Calculated properties

Cd3 Hg2 Mg1 Se2 Te4 (P1)
functional: DFT (PBEsol)
remark: doubtful: it relaxed to a cell whose proportions differ from the given one's by over 8%
calculated E_g: 0.29 eV